Calculated properties

formula	case	theory	normal component of the SiBr kinetic energy after 72.46 fs [eV]	normal component of the SiBr kinetic energy after 84.42 fs [eV]	normal component of the SiBr kinetic energy after 96.98 fs [eV]	normal component of the SiBr kinetic energy after 110.08 fs [eV]	normal component of the SiBr kinetic energy after 123.28 fs [eV]
HBr/Si(100) at a coverage of 1.7 HBr per nm² (starting from the clean p(2×2) buckled-dimer surface)	recoil ejection of SiBr from the surface, kick along the outward normal to the group SiBr as a whole, which has 3 Si-Si bonds to the surface and whose Si lies 2.08 Å below the highest atom, 1.18 nm² cell at 0 K, one trajectory after a recoil of 18.89 eV	r2SCAN molecular dynamics	9.67	9.07	8.63	8.35	8.20